B3LYP-D4/C-PCM gives the intermediate in the aqueous cleavage of the Ge-S bond of Ge(OH)3-SGeH3 (a cluster model of sulfur-passivated germanium) by OH⁻ (3 further explicit waters, etchant at 1 mol/L, associative path; at this point: adduct) a Ge-S distance (bond to the leaving group) of 2.287 Å.
ωB97X-D3(BJ) gives gaseous Ge(SH)2⁺ (doublet, cation of: bis(sulfanyl)germanium) a Ge-S distance (center to ligand) of 2.138 Å and a S-Ge-S angle of 116 degrees.